r2SCAN run on Ca4Sb6O19 (space group I23) finished: quadrupole coupling size (Sb) = 33.6 MHz, highest NQR line (Sb) = 9.97 MHz
r2SCAN run on RuLiF4 (space group P21/c) finished: quadrupole coupling size (Ru) = 171 MHz, highest NQR line (Ru) = 48.2 MHz
r2SCAN run on ThCoGe (space group Cmcm) finished: quadrupole coupling size (Co) = 70.2 MHz, highest NQR line (Co) = 15.0 MHz, field gradient Vzz (Ge) = 4.30 ×10²¹ V/m², field gradient's asymmetry (Ge) = 0.30, quadrupole coupling size (Ge) = 20.4 MHz, highest NQR line (Ge) = 3.37 MHz
r2SCAN+U+rVV10 run on CoRb2Br2F2 (space group C2/m) finished: quadrupole coupling size (Co) = 102 MHz, highest NQR line (Co) = 21.7 MHz, field gradient Vzz (Br) = -10.2 ×10²¹ V/m², field gradient's asymmetry (Br) = 0.57, quadrupole coupling size (Br) = 75.9 MHz, highest NQR line (Br) = 40.0 MHz
r2SCAN+rVV10 run on Bi2Ca2Sr (space group P-3m1) finished: quadrupole coupling size (Ca) = 0.659 MHz, highest NQR line (Ca) = 0.141 MHz, field gradient Vzz (Bi) = 6.50 ×10²¹ V/m², field gradient's asymmetry (Bi) = 0.00, quadrupole coupling size (Bi) = 66.3 MHz, highest NQR line (Bi) = 11.1 MHz
r2SCAN run on Sn4Ni3MgSr2 (space group P-4m2) finished: quadrupole coupling size (Mg) = 1.27 MHz, highest NQR line (Mg) = 0.380 MHz
r2SCAN run on NiCoP (space group P4/nmm) finished: quadrupole coupling size (Ni) = 8.25 MHz, highest NQR line (Ni) = 4.13 MHz, field gradient Vzz (P) = -2.90 ×10²¹ V/m², field gradient's asymmetry (P) = 0.00
r2SCAN run on AlGdO3 (space group R-3c) finished: quadrupole coupling size (Al) = 0.996 MHz, highest NQR line (Al) = 0.299 MHz, field gradient Vzz (O) = 2.11 ×10²¹ V/m², field gradient's asymmetry (O) = 0.76, quadrupole coupling size (O) = 1.31 MHz, highest NQR line (O) = 0.360 MHz